First-principles data

compound, symmetry, case, functional, remark, result
amorphous indium zinc oxide with an atomic In:Zn ratio of 1:2, -, "O atom (bonded to 1 In and 3 Zn; 1.79 Å from the defect) at an O vacancy (charge +2; the missing O was bonded to 1 In and 3 Zn; nearest metals Zn at 1.6 Å, Zn at 2.2 Å, Zn at 2.2 Å, In at 3.2 Å and In at 3.3 Å)", r2SCAN, such values missed their lab check; a learned potential made the glass; includes a lasting rearrangement of the glass, ¹⁷O C_Q -2.79 MHz; EFG asymmetry parameter η 0.28
HCl-induced Hf–N bond rupture in the oxidized hafnium nitride surface model HfF3-NH2 under aqueous conditions, -, "3 further explicit waters, etchant at 1 mol/L, its parts already together, a path on which the metal first binds the new group", ωB97M-V/SMD//B3LYP-D4, "this method missed its lab check; the metal has fewer neighbors than in many solids, so may react far more easily than its film; the metal may hold too few waters; ωB97M-V's barriers on metals are below measured ones", "gas-phase electronic component of the free-energy barrier at 25 °C 63.1 kJ/mol; ΔΔG‡_solv (continuum model, 25 °C) -25.1 kJ/mol; zero-point correction to the Gibbs free energy barrier at 25 °C -0.2 kJ/mol; thermal enthalpy contribution to the Gibbs free energy of activation at 25 °C -1.6 kJ/mol; −TΔ‡S (25 °C) 4.9 kJ/mol"
single Ga atom adsorbed on clean MgO(100), -, -, r²SCAN+rVV10, -, "shortest distance to an O atom at the transition state of the lowest-barrier hop 2.56 Å; perpendicular height at the transition state for the most favourable hop, referenced to the clean surface's highest atom 2.18 Å; Bader charge at the transition state of the lowest-barrier hop -0.08 e; size of the adatom's Hirshfeld spin moment at the activated state of the easiest hop 0.62 Bohr magnetons"
clean Ir(111) surface, -, "N atom (in C6H18N3Ti; bonded to 2 C and Ti, and to Ir of the surface; one of 2 alike) of the adsorbed product of the step Ti(NMe2)4 → Ti(NMe2)3* + NMe2*, coverage 0.98 per nm²", r²SCAN ΔSCF on r²SCAN+rVV10 geometries, "its lab check passed, but had no case like this; the product may have lower forms", N 1s core-level binding energy relative to EF (calibrated against one experimental peak) 398.58 eV
gaseous Mg(NH2)(NEtMe), -, name: amido(ethylmethylamido)magnesium, binary-encounter-Bethe (BEB) theory on G0W0 levels//ωB97X-D3(BJ), this method missed its lab check, maximum total electron-impact ionization cross section 17.8 Å²
alpha-Al2O3, R-3c, "Cl on O's site next to Ge on Al's site, charge +1, spin 1/2, about C1 symmetry, nucleus: O with 3 Al at 1.86 to 1.97 Å and 1 Ge at 2.21 Å, 2.21 Å from the atom with the most spin", HSE06, this charge is never the stable one, isotropic ¹⁷O HFCC -33.4 MHz; anisotropic part b of the ¹⁷O hyperfine interaction (A∥ = a_iso + 2b) -8.44 MHz; Voronoi spin population of the atom 0.051 electrons; site-projected net spin of s character (PAW sphere) 0.004 electrons; spin-up minus spin-down p occupation in the atom's PAW sphere 0.039 electrons
a free-standing (011) film of 8 cation layers cut from polar orthorhombic (Pca21) HfO2, -, "polar axis c, bare", LDA on r²SCAN+rVV10 geometries, not checked against measurements; it may have no barrier to the lower form; only metastable, "difference in vacuum energy level, positively poled face minus negatively poled face -1.86 eV"
bond cleavage in Si2Cl6* giving SiCl2SiCl3* + Cl* on Si-terminated C54-TiSi2(111) after preadsorption of 13.2 F atoms nm⁻², -, 1.36 nm² cell, r²SCAN+rVV10//rev-vdW-DF2, "the same calculation in rev-vdW-DF2 missed its lab check on clean surfaces' barriers; the layer has a lower arrangement that the search missed; the surface itself rearranges; counts from the reactant's rearranged layer; the top may be too high, as its layer is in a higher form than the reactant's; the search may have missed a lower arrangement of the layer; may include a further rebuilding of the surface; the layer is metastable; the barrier may be too low, as DFT didn't follow the whole path", TS energy vs. gas-phase reactant 0.82 eV
reactant complex of the gas-phase ligand exchange Ir(EtCp)(CO)2 + AlH3 → IrH(CO)2 + AlH2(EtCp), -, singlet, ωB97X-D3(BJ), -, "S_rel (298 K, 1 bar, separated reactants as zero) -157.5 J/(mol K); length of the extra iridium-aluminum bond connecting the two reaction partners 2.65 Å; Ir–Al Mayer BO (additional inter-reactant bond) 0.47; sum of Hirshfeld charges on the atoms of the first reactant 0.42 e"
"TiN(100), N→O substituted (2.8 nm⁻²), from the bare surface", -, "recoil ejection of Ti from the surface, kick along the outward normal to the Ti atom, which has 3 Ti-N and 2 Ti-O bonds to the surface and lies 0.22 Å below the highest atom, 0.71 nm² cell at 0 K", RPBE on r²SCAN geometries, not checked against measurements; the free atom's calculated spin isn't the real one's, unrelaxed removal energy of neutral Ti (all atoms fixed) 7.76 eV
monoclinic ZrO2, -, "C interstitial, net spin 0 μB at charge +2 and 1 μB at charge +1", HSE06, "one charge is never the lowest (negative U); from an extrapolated curve; such barriers missed their lab check, and real ones can be far lower", "classical electron trapping barrier from configuration-coordinate potential energy curves, defect charge +2 before capture 0.04 eV"
single Mg atom adsorbed on clean InP(110), -, -, transition-state theory on rev-vdW-DF2 with r²SCAN+rVV10's prefactor, "the same calculation in r2SCAN+rVV10 missed its lab check on barriers; the adatom is metastable, as it's lower once it enters or rearranges the surface; the prefactor is assumed, and may be tenfold off", k_hop per path along the easiest direction (T = 25 °C) 28 s⁻¹; k_hop per path along the easiest direction (T = 100 °C) 5500 s⁻¹; k_hop per path along the easiest direction (T = 250 °C) 2.2e+06 s⁻¹; k_hop per path along the easiest direction (T = 400 °C) 6.2e+07 s⁻¹